[r2SCAN meta-GGA] RuNbSb half-Heusler: lattice contribution to the thermal conductivity along a at 300 K (Boltzmann transport, r2SCAN functional) = 23.48 W/mK, b-axis lattice thermal conductivity at 300 K from the Boltzmann transport equation with r2SCAN = 23.48 W/mK, phonon thermal conductivity along the c axis at 300 K from r2SCAN Boltzmann transport calculations = 23.48 W/mK, phonon mean free path at which the normalized cumulative κL reaches 0.5 (BTE with r2SCAN, T = 300 K) = 68.3 nm, directionally averaged lattice thermal conductivity κl at 300 K for a monoisotopic composition (Peierls–Boltzmann equation, r2SCAN) = 24.31 W/mK, relative weight of four-phonon processes in the scattering of heat-conducting phonons at 300 K (r2SCAN Boltzmann transport) = 3.6 %
[r2SCAN meta-GGA] Al2ZnO4 spinel (Fd-3m, no. 227): lattice contribution to the thermal conductivity along a at 300 K (Boltzmann transport, r2SCAN functional) = 29.18 W/mK, b-axis lattice thermal conductivity at 300 K from the Boltzmann transport equation with r2SCAN = 29.18 W/mK, phonon thermal conductivity along the c axis at 300 K from r2SCAN Boltzmann transport calculations = 29.18 W/mK, phonon mean free path at which the normalized cumulative κL reaches 0.5 (BTE with r2SCAN, T = 300 K) = 108.7 nm, directionally averaged lattice thermal conductivity κl at 300 K for a monoisotopic composition (Peierls–Boltzmann equation, r2SCAN) = 30.03 W/mK, relative weight of four-phonon processes in the scattering of heat-conducting phonons at 300 K (r2SCAN Boltzmann transport) = 2.8 % [measured: thermal conductivity 27.3 W/(m K) (ceramic, 97.0% dense, xenon flash)]